Computed values

With SCAN, we obtain for the trigonal CuInS$_{2}$(11$\bar{2}$0) surface (P3m1, trigonal) (t$_{film}$ = 5.9 Å) an electron affinity χ of 4.58 eV. Experiment gives CuInS2 (chalcopyrite, I-42d) an electron affinity of 4.04 eV.
With GGA-PBEsol, we obtain for a neutral Ga vacancy (site 1 of 3) in Ga3Al2P5 (Cm) (30-atom cell, from the pure elements) (remark: doubtful: it includes the strain energy of another functional's geometry) an E$_{form}$ of 4.42 eV.
Calculations on Sr2ZrTiO6 (P4/mmm) with GGA-PBE yield an atomic volume of 13.4 Å^3/atom.
Calculations on $\mathrm{Zn_{In}}$ (next to 1 As and 3 P) in trigonal In$_{3}$P$_{2}$As (P3m1, trigonal) (1/12 substitution) with GGA-PBE yield a unit-cell edge length a of 4.223 Å, a unit-cell parameter c of 10.43 Å, a mean dopant–neighbour distance over the 4 closest atoms of 2.458 Å and a volume change per atom of -2.423 %.
With PBE+D3(BJ), we obtain for tetragonal SnCuO$_{2}$ (P4mm, tetragonal) a density of states within about 0.2 eV of the Fermi energy of 0.387 states/eV per atom and a mean magnitude of the group velocity on the Fermi surface of 3.529 10⁵ m/s.
Calculations on rhombohedral LiInO$_{2}$ (R$\bar{3}$m, rhombohedral) with r²SCAN yield an atomic volume of 10.9 Å^3/atom.
With GGA-PBEsol, we obtain for the orthorhombic LaZn$_{2}$(110) surface (Imma, orthorhombic) (t$_{film}$ = 3.9 Å) a surface energy σ of 1.22 J/m².
Calculations on a 2D sheet of triclinic MnReS$_{4}$ (P$\bar{1}$, triclinic) (1 layer thick) with PBE+D3(BJ) yield an average nearest-neighbor distance ⟨d$_{NN}$⟩ of 2.286 Å, a thickness between the outermost atoms of 3.326 Å, a unit-cell edge length a of 6.213 Å and a lattice parameter b of 6.330 Å.
Calculations on the (110) surface of Fe3Si (Fm-3m) (7.9 Å film) with GGA-PBE yield a spin polarization ratio near the Fermi energy of -39.41 % and a highest spin moment of any atom of 2.656 μ_B.
Calculations on a neutral N vacancy (site 6 of 6) in Sn2Ge3SiN8 (Cm) (28-atom cell) with GGA-PBEsol yield a mean radial displacement of the defect's first coordination shell (positive outward) of 0.047 Å and a largest host-atom relaxation distance of 0.244 Å.
Calculations on $\mathrm{Au_{Pd}}$ in orthorhombic PdZnAl$_{6}$ (Pmmm, orthorhombic) (doped with 25% gold) with r²SCAN yield a density of states within about 0.4 eV of the Fermi energy of 0.320 states/eV per atom.
With PET-OMAD-S+D3(BJ) (machine-learned potential), we obtain for tetragonal PbSn$_{3}$O$_{4}$ (P4mm, tetragonal) an atomic volume of 16.6 Å^3/atom.
Calculations on orthorhombic ScTa$_{3}$Re$_{2}$ (Imm2, orthorhombic) with r²SCAN yield an atomic volume of 18.0 Å^3/atom.
With GGA-PBE, we obtain for orthorhombic ordered Ba$_{0.5}$Ca$_{1.5}$ZnN$_{2}$ (Amm2, orthorhombic) a unit-cell edge length a of 5.325 Å, a lattice parameter b of 5.383 Å and a unit-cell parameter c of 12.71 Å.
Calculations on the orthorhombic ordered RhSi$_{0.5}$Ge$_{0.5}$(010) surface (Pmc2$_{1}$, orthorhombic) (t$_{film}$ = 6.4 Å) with GGA-PBEsol yield a density of states within about 0.2 eV of the Fermi energy of 0.405 states/eV per atom.
With r²SCAN, we obtain for Pb substituting for Tl (site 2 of 3) in Tl6Sb5Bi (P-4m2) (1 in 12) (remark: doubtful: it includes the strain energy of another functional's geometry) a substitution energy E$_{sub}$ of 0.11 eV.
Calculations on the α-MoSi$_{2}$(110) surface (I4/mmm, tetragonal) (t$_{film}$ = 9.0 Å) with r²SCAN yield a calculated energy band gap of 0.00 eV.
Calculations on the α-CaH$_{2}$(010) surface (t$_{film}$ = 3.5 Å) with RPBE yield an ionization energy of 5.03 eV.
With GGA-PBE, we obtain for CaEu (P-6m2) a min. optical phonon freq. at Γ (imag. as negative) of 59.17 cm^-1.
With GGA-PBEsol, we obtain for the (110) facet of thorite (ThSiO$_{4}$) (t$_{film}$ = 12.6 Å) a calculated energy band gap of 4.30 eV.
With r²SCAN, we obtain for Pb substituting for Cu in CuGaTe2 (R3m) (1 in 7) a substitution energy E$_{sub}$ of 1.09 eV.
With MACE-MPA-0 (machine-learned potential), we obtain for Co2GeS2Se (P21) a ΔE$_{f}$ of -0.35 eV per atom.
Calculations on trigonal ordered AlSe$_{0.75}$S$_{0.25}$ (P3m1, trigonal) with r2SCAN+rVV10 yield a calculated widest band gap in the vicinity of the Fermi level of 1.472 eV and a calculated occupied-unoccupied gap of 1.472 eV.
With GGA-PBE, we obtain for the cubic NiAg$_{3}$(111) surface (Pm$\bar{3}$m, cubic) (t$_{film}$ = 9.0 Å) a calculated energy band gap of 0.00 eV.